Within DFT-PBEsol, CsLiZnTe2 (P3m1) is found to have a second-order elastic constant C13 of 13.59 GPa, a second-order elastic constant C33 of 52.93 GPa, a second-order elastic constant C44 of 15.91 GPa, a Poisson's ratio (Voigt–Reuss–Hill average) of 0.261, a speed of sound (longitudinal, polycrystalline) of 3.028 km s⁻¹ and a transverse acoustic velocity vT in polycrystalline form of 1.722 km s⁻¹. trigonal Rb3BrI2 (P-3m1) was studied in N12, where its second-order elastic constant C13 equals 7.37 GPa, its second-order elastic constant C33 equals 14.40 GPa, its second-order elastic constant C44 equals 7.71 GPa, its Poisson's ratio (Voigt–Reuss–Hill average) equals 0.268, its speed of sound (longitudinal, polycrystalline) equals 2.221 km s⁻¹ and its transverse acoustic velocity vT in polycrystalline form equals 1.251 km s⁻¹. Rh2ZnSi (P4/mmm) was studied in DFT-PBEsol, where its second-order elastic constant C13 equals 182.3 GPa, its second-order elastic constant C33 equals 220.3 GPa, its second-order elastic constant C44 equals 94.95 GPa, its direction-averaged Drude plasma frequency equals 5.357 eV, its bare in-plane plasma frequency ωp,ab equals 5.022 eV and its unscreened plasma frequency along c equals 5.971 eV. Within DFT-PBEsol, tetragonal Ti2Rh (I4/mmm) is found to have a second-order elastic constant C13 of 124.5 GPa, a second-order elastic constant C33 of 253.1 GPa, a second-order elastic constant C44 of 105.0 GPa, a Poisson's ratio (Voigt–Reuss–Hill average) of 0.280, a speed of sound (longitudinal, polycrystalline) of 6.340 km s⁻¹ and a transverse acoustic velocity vT in polycrystalline form of 3.505 km s⁻¹.